Computed values

Task: estimate the r2SCAN result for LaRuSi2 (Cmcm).
Answer: elastic Debye temperature 410.0 K

Task: estimate the r2SCAN result for Ag$_{3}$AlB$_{8}$ (P6/mmm) (fixed Mg$_{3}$AlB$_{8}$ cell).
Answer: density of states within about 0.4 eV of the Fermi level 0.213 states/eV per atom